Calculated properties

| compound | symmetry | case | method | remark | result |
|---|---|---|---|---|---|
| N dangling bond (backed by two Si) with added H near the interface of SiO2 on Si3N4 (model 2) | - | 0.9 Å into the amorphous Si3N4 from interface 2 | HSE06 | one site in one model | total spin magnetisation in charge state 0 0.00 μB |
| copper dialuminide | I4/mcm, no. 140 | free-standing (100) slab, 0.8 nm thick,, 8 atomic layers, both faces Al-terminated and cut 1.09 Å above the next Al layer, with 3.5 F atoms/nm² adsorbed in an ordered layer on the top face | PBEsol on rescaled r2SCAN geometries | - | DOS(E<sub>F</sub>) normalised by the number of atoms in the conductor 0.322 states/(eV atom) |
| amorphous SiO<sub>2</sub> surface with 4.1 OH groups per nm² after Ru(tmm)(CO)<sub>3</sub> reacts with O-H* to form O-Ru(CO)<sub>3</sub>(tmm·H)* | - | reaction Ru(CO)3(tmm·H)* + H2 → RuH(CO)3* + tmm·H2, 1.45 nm² cell, gas at 10 Pa | transition-state theory on rev-vdW-DF2//r2SCAN+rVV10 | not checked against measurements; one patch of a glass that a learned potential made; the slab has a lower form | log₁₀ of the net reaction rate per surface site (s⁻¹) at 150 °C, side reactions ignored -10.2; log₁₀ of the net reaction rate per surface site (s⁻¹) at 250 °C, side reactions ignored -7.6; log₁₀ of the net reaction rate per surface site (s⁻¹) at 350 °C, side reactions ignored -5.8; log₁₀ of the net reaction rate per surface site (s⁻¹) at 450 °C, side reactions ignored -4.5 |
| adsorbed COOH on Ir(211) | - | - | rev-vdW-DF2 | this method missed its lab check | formation energy (gas-phase references: H<sub>2</sub>O, CH<sub>4</sub>, H<sub>2</sub>) 0.61 eV |
| reactant complex of the gas-phase ligand exchange Ni(tmeda)Cl2 + AlH(CH3)2 → NiH(tmeda)Cl + Al(CH3)2Cl | - | triplet; tmeda: tetramethylethylenediamine | PW6B95-D3(BJ)//ωB97X-D3(BJ) | not checked against measurements | enthalpy change from the free reactants at 298 K -90.5 kJ/mol |
| ZrO<sub>2</sub>:Gd (Pca2₁, 6.25% cation-site substitution, 1.56% of O sites vacant for charge balance) | - | (111) film at +2% biaxial strain, one quasi-random Zr30Gd2O63 cell | r²SCAN | not checked against measurements | mean static dielectric constant at fixed strain 32.3; static dielectric constant normal to the film at fixed strain 31.2; mean high-frequency relative permittivity 4.94; static dielectric tensor component ε<sub>11</sub> at fixed strain, with 1 along the long axis a 22.9; low-frequency dielectric constant along [010], clamped cell 32.4; clamped static relative permittivity along the polar axis c 41.5 |
| H/Si(100)-(2×1) at one H per dimer atom | - | reaction Mo(cht)(CO)3 → Mo(cht)(CO)2* + CO (Mo(cht)(CO)3 = tricarbonyl(cycloheptatriene)molybdenum), 1.18 nm² cell, gas at 10 Pa | transition-state theory on optB88-vdW//r2SCAN+rVV10 | r2SCAN+rVV10 missed its lab check on sticking probabilities; with estimated vibrations | log₁₀ of the net reaction rate per surface site (s⁻¹) at 150 °C, side reactions ignored -11.0; log₁₀ of the net reaction rate per surface site (s⁻¹) at 250 °C, side reactions ignored -9.1; log₁₀ of the net reaction rate per surface site (s⁻¹) at 350 °C, side reactions ignored -7.7; log₁₀ of the net reaction rate per surface site (s⁻¹) at 450 °C, side reactions ignored -6.7 |
| clean Cu(111) | - | (cyclopentadienyl)tris(dimethylamido)hafnium adsorbed on a full inhibitor layer of acetylacetone (enol) (bound by Hacac → C5H7O2* + ½ H2; 2.7 per nm²), 1.48 nm² cell | r2SCAN+rVV10 | the inhibitors move aside, over an unknown barrier | d<sub>min</sub>(H_molecule–Cu_surface) 2.67 Å; height of the precursor's Hf relative to the undisturbed layer's topmost non-H atom 2.7 Å; q<sub>Bader</sub> of the adsorbed molecule -0.01 e |
| 4-layer stack of H-MoTe2 in AbA CaC AcA CbC stacking | - | sites lettered from the bottom, anions in capitals | rev-vdW-DF2 | not checked against measurements | atom-averaged electrostatic potential of layer 2 minus that of layer 1 (counting from the bottom) 64.2 mV; atom-averaged electrostatic potential of layer 3 minus that of layer 2 (counting from the bottom) 0.0 mV; atom-averaged electrostatic potential of layer 4 minus that of layer 3 (counting from the bottom) -64.2 mV |
| reaction AlCpCl* → AlCl* + (Cp)* on Al/Ni-terminated NiAl(110) | - | - | rev-vdW-DF2 | this method missed its lab check | activation energy from the adsorbed reactant 0.40 eV |
| post-reactive complex in the gas-phase reaction of Rh(CH<sub>2</sub>CHCH<sub>2</sub>)<sub>3</sub> with HCl to give Rh(CH<sub>2</sub>CHCH<sub>2</sub>)<sub>2</sub>Cl and CH<sub>3</sub>CHCH<sub>2</sub> | - | singlet | PBE0-D3(BJ)//ωB97X-D3(BJ) | not checked against measurements | enthalpy change from the free reactants at 298 K -102.0 kJ/mol |
| electron-attachment-induced cleavage of vapor-phase NCl<sub>2</sub>Br into neutral NCl<sub>2</sub> and the atomic bromine anion | - | - | B2GP-PLYP-D3(BJ)//ωB97X-D3(BJ) | not checked against measurements | thermodynamic threshold (T = 0 K) -2.24 eV |
| amorphous In-Ga-Zn-O (In:Ga:Zn = 1:1:2) | - | O atom (neighbours Ga at 1.87 Å (which has 4 O), Zn at 1.96 Å (4 O), Zn at 1.99 Å (4 O), Zn at 2.12 Å (4 O); 3.94 Å from the defect) at an O vacancy (charge +2; the missing O was bonded to 2 In and 2 Zn; nearest metals In at 2.0 Å, Zn at 2.4 Å, In at 2.5 Å, Zn at 3.2 Å and Zn at 3.3 Å), 1 eV broadening, energy scale calibrated to ZnO's measured peak | r2SCAN with a full core hole | such values missed their lab check; a learned potential made the glass; includes a lasting rearrangement of the glass | rising-edge energy at 0.25 Mb in the O K-edge absorption spectrum 532.63 eV; O K-edge absorption centroid position in the 528–548 eV window 538.38 eV; E<sub>peak</sub> (O K-edge XAS, peak 1 of 3) 535.1 eV; O K-edge NEXAFS peak energy (2nd peak out of 3) 537.1 eV; photon energy at the 3rd of 3 O K-edge absorption maxima 544.1 eV |
| bare C54-TiSi2(001) | - | reaction [C6H6N]* + Hf(NMe2)4 → NMe2* + [C6H6N]Hf(NMe2)3 (Hf(NMe2)4 = tetrakis(dimethylamido)hafnium) at a full inhibitor layer of aniline (bound by aniline → C6H6N* + H*; 4.5 per nm²), 1.57 nm² cell | rev-vdW-DF2//r2SCAN+rVV10 | not checked against measurements; a surface atom is drawn up, over an unknown barrier; an inhibitor lifts off the surface, over an unknown barrier; from a constrained structure, not a true saddle; the slab has a lower form | transition-state energy referenced to the reactants at infinite separation 4.17 eV; E<sub>TS</sub> − E<sub>IS</sub>, with the adsorbed state as initial state (IS) 4.71 eV |
| solid Ru(C7H7O)(C5H5) (C7H7O has SMILES CC([O-])=C1C=CC=C1) | - | molecular crystal, space group P21/c, 4 formula units per primitive cell | PBE0-D4//rev-vdW-DF2 | the same calculation in rev-vdW-DF2 missed its lab check on differences between like compounds | static-lattice sublimation energy 101.1 kJ/mol; enthalpy of sublimation at 298 K, estimated as the static sublimation energy minus 2RT 96.2 kJ/mol; van der Waals (D4) contribution to the static-lattice sublimation energy 95.4 kJ/mol |
| InGaZnO<sub>4</sub> in a low-density amorphous state at 5.24 g/cm³ | - | In atom (bonded to 4 O and 1 H; to 5 O without the defect; 1.78 Å from the defect) at an O vacancy holding one H (charge -1; as H on metal; the missing O was bonded to 1 Ga and 2 Zn; nearest metals Zn at 1.3 Å, Zn at 1.6 Å, Ga at 1.7 Å, In at 3.1 Å and Zn at 3.5 Å) | HSE06 on r2SCAN geometries | such values missed their lab check, which had only other elements; a learned potential made the glass; metals trap two of the electrons, and in HSE06 such forms are almost never as stable as charge +1; the sign means little, as η is near 1 | nuclear quadrupole interaction constant C_Q(¹¹⁵In) 216 MHz |
| Br-adsorbed RuAl(110) (θ = 12.0 Br/nm², initially adsorbate-free surface) | - | 1.00 nm² cell | r2SCAN+rVV10 | a rebuilt layer, which a real surface needn't reach; from a provisional projection; r2SCAN+rVV10's magnetism here may be an artefact | mean Br-Ru ICOHP (added Br bonded to 1 Al and 2 Ru) -1.61 eV; mean Br-Ru bond order ICOBI (added Br bonded to 1 Al and 2 Ru) 0.28; mean Br-Al ICOHP (added Br bonded to 1 Al and 2 Ru) -4.19 eV; mean Br-Al bond order ICOBI (added Br bonded to 1 Al and 2 Ru) 0.54 |
| tantalum nitride | P-6m2, no. 187 | - | PBEsol + non-self-consistent spin-orbit coupling on rescaled r2SCAN geometries | not checked against measurements | bulk ballistic G/A along [10-10] (T = 300 K) 0.0190 ×10¹⁵ S/m² |
| gaseous SiMe3(NEt2) | - | - | PBE0-D3(BJ) | - | Si-C bond length (central atom to ligand) 1.878 Å; Si-N bond length (central atom to ligand) 1.729 Å; IAO partial charge of the central Si atom 1.28 e; q(Si) of the central atom from Bader analysis 2.94 e |
| NbI<sub>5</sub>(ads) on NbSi<sub>2</sub>(10-12) with Si termination | - | - | optB88-vdW//rev-vdW-DF2 | the same calculation in rev-vdW-DF2 missed its lab check on binding energies; some starts fell apart, so it may be short-lived | adsorption Gibbs free energy ΔG<sub>ads</sub>(T, p) at T = 200 °C and p = 10 Pa, harmonic approximation -1.86 eV; adsorption Gibbs free energy ΔG<sub>ads</sub>(T, p) at T = 300 °C and p = 10 Pa, harmonic approximation -1.57 eV; adsorption Gibbs free energy ΔG<sub>ads</sub>(T, p) at T = 400 °C and p = 10 Pa, harmonic approximation -1.28 eV |
| ordered InAs<sub>0.25</sub>P<sub>0.75</sub> | P-43m, no. 215 | carbon on the phosphorus site, an ordered alloy, with the pure elements as reservoirs | r2SCAN+rVV10 with HSE06 band edges | not checked against measurements | ΔH<sub>f</sub> (E<sub>F</sub> = E<sub>VBM</sub> + E<sub>g</sub>/2) 3.18 eV; stable charge state q at midgap E<sub>F</sub> -1 e |
| ZrO<sub>2</sub>:Sr (Pca2₁, 3.12% cation-site substitution, 1.56% of O sites vacant for charge balance) | - | (111) film at -1% biaxial strain, one quasi-random Zr31SrO63 cell, single domain, axis 1 the long one and 3 along the polarization as counted from fluorite | GGA-PBEsol | not checked against measurements | e33 piezoelectric coefficient -1.75 C/m2; e31 piezoelectric coefficient -1.22 C/m2; e32 piezoelectric coefficient -1.94 C/m2; e15 piezoelectric coefficient -0.20 C/m2; e24 piezoelectric coefficient 0.70 C/m2 |
| Al(N(CH3)2)(EtCp) adsorbed on Al/Ir-terminated IrAl(110) | - | - | rev-vdW-DF2 | - | length of the Al–N bond in the adsorbed state 1.81 Å; length of the C–N bond in the adsorbed state 1.45 Å |
| the gas-phase dissociative ionization e⁻ + GaH(NMe3) → Ga(NMe3)⁺ + H + 2 e⁻ | - | - | PBE0-D3(BJ)//ωB97X-D3(BJ) | not checked against measurements | thermodynamic threshold (T = 0 K) 7.50 eV |
| a-Ta<sub>2</sub>O<sub>5</sub> with an OH site density of 4.7 sites/nm² | - | tricarbonyl(trimethylenemethane)ruthenium adsorbed on a full inhibitor layer of aniline (bound by aniline + OH* → C6H6N* + H2O; 3.9 per nm²), 1.27 nm² cell | rev-vdW-DF2//r2SCAN+rVV10 | not checked against measurements; one patch of a glass that a learned potential made; the slab has a lower form | E<sub>ads</sub> of the molecule (negative = bound) -0.46 eV |
| C diffusion along the coincidence interface of Rh(111) with Si-terminated 3C-SiC(111) | - | matched at 4:3 surface cells, rotated by 30°, SiC strained by 0.7% and 0.7% | RPBE | the same calculation in r2SCAN missed its lab check; an idealized interface | E<sub>m</sub>(C_i) along [-101] 1.31 eV; E<sub>m</sub>(C_i) along [1-21] 1.31 eV |
| wurtzite Al0.67Sc0.33N with Y on 16.7% of the cation sites | - | (0001) film at 0% biaxial strain, one quasi-random Al24Sc16Y8N48 cell | r2SCAN+rVV10 | - | N effective coordination number 3.6; average bond distance of N to its bonded neighbors 1.994 Å |
| gaseous TiCl(OH)⁻ | - | doublet, anion of: chloro(hydroxo)titanium | ωB97X-D3(BJ) | - | stockholder (Hirshfeld) charge on Ti -0.27 e; stockholder (Hirshfeld) charge on Cl -0.41 e; net Hirshfeld charge of the hydroxide ligand -0.32 e; Hirshfeld spin population on the Ti atom 1.01; Hirshfeld spin population on the Cl atom -0.01; OH ligand Hirshfeld spin population -0.01 |
| O-site F in amorphous In-Zn mixed oxide ([In]:[Zn] = 1:2) | - | - | HISS | a learned potential made the glass; not checked against measurements | std. dev. of ΔE<sub>r</sub> among sites (O vacancy filling, reactant ½F<sub>2</sub>, charge state +2 to +1, Fermi level at the CB minimum) 0.74 eV |
| polar Pca2_1 Hf<sub>0.5</sub>Zr<sub>0.5</sub>O<sub>2</sub>(001) slab between the (110) faces of two molybdenum electrodes shorted together | - | 8 cation planes thick, ordered alloy, bcc Mo strained to fit the film, abrupt single-domain model, polarization counted from cubic fluorite, with 1/2 O added for each outermost cation at its top interface, polarized away from the top interface, planes counted from the interface that the polarization points away from | r2SCAN+rVV10 | not checked against measurements | average atoms-in-molecules (AIM) charge per cation in cation layer 7 2.66 e; average atoms-in-molecules (AIM) charge per cation in cation layer 8 2.26 e |
| intermediate 2 of the aqueous Ti(OH)<sub>3</sub>-OTi(OH)<sub>3</sub> + H<sub>3</sub>PO<sub>4</sub> reaction (Ti-O bond breaking, cluster model of TiO<sub>2</sub>) | - | 3 further explicit waters, etchant at 1 mol/L, a path on which the metal first binds the new group; at this point: with the bond whole and a new group other than water on the metal | B3LYP-D4/C-PCM | - | length of the Ti–O bond to the leaving group 1.793 Å |
| Rh(111) with 9.1 F per nm² on its terrace | - | etch step *RhF2 + *F → RhF3(g) (the Rh is an adatom, and takes F from the terrace), 0.99 nm² cell | RPBE//r2SCAN+rVV10 | not checked against measurements; a higher saddle may lie on the way; its electronic state is in doubt; r2SCAN+rVV10's magnetism here may be an artefact; the open-shell product is less sure | maximum energy climb along the path through desorption, from any state to a later one 0.49 eV |